Computed values

* A-type Y2O3 in P-3m1: RPA@r²SCAN (remark: doubtful: it includes the strain energy of another functional's geometry) enthalpy of formation -3.9 eV per atom [measured: Y2O3 (C-type, Ia-3): formation enthalpy = -1878.2 kJ/mol (298 K)]
* CdCuTeF in P4/nmm: LDA enthalpy of formation -0.9 eV per atom
* HfTiPdCu in P4mm: GGA-PBEsol bulk elastic modulus 152 GPa
* B₄PAs₂Sb in Pmm2: GGA-PBEsol enthalpy of formation 0.0 eV per atom